A surface Zr atom (bonded to 7 O; 1.4 Å below the surface's top heavy atom; one of 3 alike) of bare m-ZrO$_2$($\bar{1}$11) surface was studied in PBEsol ΔSCF on r2SCAN+rVV10 geometries (remark: its lab check passed, but had no case like this; less sure for a transition metal in a compound), where its zirconium 3d5/2 core-electron binding energy shift (ΔCEBE) from the same level in the substrate equals -0.21 eV.